Calculated properties

| crystal | symmetry | system | method | remark | result |
|---|---|---|---|---|---|
| solid Rh(C10H16)(C5Me5) (C10H16 has SMILES CC1=C(C)C(C)C(C)=C1C) | - | orthorhombic molecular crystal in Pbca with 8 formula units in the unit cell | r2SCAN+rVV10//rev-vdW-DF2 | the same calculation in rev-vdW-DF2 missed its lab check on differences between like compounds | static sublimation energy (no vibrations) 110.9 kJ/mol; sublimation enthalpy at 298 K (estimated as the static energy minus 2RT) 105.9 kJ/mol |
| BiSbTe3 | P2/m | Ti at the Sb position, atomically ordered alloy | r2SCAN+rVV10 with HSE06 band edges | an unsure finite-size correction; spin-orbit coupling matters here, and is left out; less sure for a partly filled d or f shell; this method missed its lab check | transition level above valence band (+1/0) 0.37 eV; transition level below conduction band (+1/0) 0.24 eV |
| perovskite CaTiO3 with 1 Sr for Ca and 1 Hf for Ti in 8 formula units | - | one quasi-random cell, stress-free, space group P1, pseudocubic axes a ≤ b ≤ c | DFT (LDA) | not checked against measurements | lattice constant a 3.793 Å; lattice constant b 3.805 Å; lattice constant c 3.810 Å; volume per formula unit 54.98 Å³ |
| bond cleavage in BH3* to yield BH2* and H* on Mo(110) with an acetylacetonate adlayer of 2.3 ligands nm⁻² | - | 1.75 nm² cell, acac: acetylacetonate | harmonic transition-state theory on optB88-vdW//rev-vdW-DF2 | the same calculation in rev-vdW-DF2 missed its lab check on clean surfaces' barriers; the layer rearranges into a higher form than its reference, and a lower one may exist; the layer has a lower arrangement that the search missed; the barrier may be too high, as the path starts above the reactants' lowest state | log10 of the backward rate constant in s⁻¹ (300 °C, per site at unit coverages) 9.0 |
| Si–C cleavage reaction Si(OH)2F–CH3 + OH⁻ + N(CH3)4⁺ in water (cluster model of low-κ OSG) | - | with 3 extra water molecules treated explicitly, 1 mol L⁻¹ preassembled etchant, via an associative pathway | PBE0-D3(BJ)/SMD//B3LYP-D4 | this method missed its lab check; B3LYP-D4 and ωB97M-V disagree, so the saddle may be misplaced | Gibbs energy barrier at 25 °C (largest rise from the reactants or any minimum reached first) 131.5 kJ/mol; log10 of the Eyring rate per bond in s⁻¹ (25 °C, 1 mol/L of preassociated etchant) -10.2 |
| cubic yttrium sesquioxide | - | complex formed by N at the O position and H at an interstitial site, charge +1, spin 1/2, about C1 symmetry, nucleus: N with 1 H at 1.04 Å and 4 Y at 2.40 to 2.60 Å, part of the defect and with the most spin | hybrid DFT (HSE06) | this charge is never the stable one; the sign means little, as η is near 1 | quadrupole coupling eQVzz/h of ¹⁴N 4.92 MHz; field-gradient asymmetry η 0.95 |
| hydrolysis of the Ge–Si bond in the SiGe cluster model GeH2(SiH3)-SiH3 by H2O in aqueous solution | - | alternative direct route with no adduct rather than the lowest route found, in neat water with 2 additional explicit waters | ωB97M-V/SMD//B3LYP-D4 | this method missed its lab check; ωB97M-V's barriers for Ge and SiGe are far above those from measured etch rates | Gibbs energy barrier at 25 °C (largest rise from the reactants or any minimum reached first) 211.6 kJ/mol |
| amorphous ternary oxide containing gallium and zinc in a mole ratio of 1 to 2 | - | O atom (bonded to 2 Ga and 1 Zn; 3.68 Å from the defect) at interstitial H (charge -1; as a hydroxyl; nearest metals Zn at 2.4 Å, Ga at 2.6 Å, Zn at 2.6 Å, Ga at 2.6 Å and Zn at 3.0 Å) | HSE06 on r2SCAN geometries | such values missed their lab check; a learned potential made the glass; metals trap two of the electrons, and in HSE06 such forms are almost never as stable as charge +1 | quadrupole coupling C_Q of ¹⁷O -4.15 MHz |
| amorphous ternary oxide containing indium and gallium in a mole ratio of 3 to 1 | - | O atom (bonded to 3 In; 3.72 Å from the defect) at an O vacancy (charge +2; the missing O was bonded to 2 In and 2 Ga; nearest metals Ga at 2.2 Å, Ga at 2.3 Å, In at 2.3 Å, In at 2.4 Å and Ga at 3.6 Å) | LAK on r2SCAN geometries | such values missed their lab check; a learned potential made the glass | quadrupole coupling C_Q of ¹⁷O 5.23 MHz |
| interstitial H near the interface of HfSiO4 on Si(001) | - | 7.9 Å into the Si from interface 2, the lower (001) face of Si against HfSiO4, bonded to 2 Si at charge +1, bonded to 1 Si at charge -1 | HISS | one site in one model; the same calculation in HSE06 missed its lab check | effective correlation energy U (charge 0) -0.07 eV |
| wurtzite AlN | P63mc | B on Al's site next to Ge on Al's site, charge -1, atom: N with 1 B at 1.39 Å and 2 Al at 1.84 to 1.85 Å, 1.4 Å from the defect | HSE06 ΔSCF on r2SCAN geometries | such values missed their lab check | core-level N 1s binding-energy shift (relative to the perfect crystal) -1.64 eV |
| TiN(100), initially bare, with N swapped for 3 F at 1.4 nm⁻² | - | recoil ejection of Ti from the surface, outward kick perpendicular to the surface on the Ti atom (4 Ti-N plus 1 Ti-F surface bonds, 2.04 Å below the top atom), 0.71 nm² supercell at 0 K, one trajectory after 9.235 eV recoil | r2SCAN molecular dynamics | - | greatest force pulling the Ti back 3.44 eV/Å; rise of the Ti at the greatest force 1.60 Å; angle of its flight from the normal (as the Ti comes clear) 27 degrees; kinetic energy of its lateral motion (as the Ti comes clear) 0.15 eV; kinetic energy of the slab (as the Ti comes clear) 1.00 eV; largest displacement in the slab (as the Ti comes clear) 0.25 Å |